According to HSE06+D3(BJ), ordered HfTe1.25S0.75 in Cm (remark: doubtful: it includes the strain energy of another functional's geometry) has an energy of mixing ΔE_mix (reference states: HfS2 and HfTe2, both in space group P-3m1) of 30.16 meV per atom.